Simulation summary

compound; symmetry; case; theory; remark; result
tetragonal beryllium; P4_2/mnm, No. 136; -; DFT (PBEsol); -; DOS within ~0.2 eV of EF 0.090 states/eV per atom
hexagonal InAl3; P-6m2, No. 187; lattice parameters set to CdAl3 values; DFT-LDA; doubtful; "DOS within ~0.2 eV of EF 0.409 states/eV per atom; average band velocity magnitude at EF 12.04 10⁵ m/s"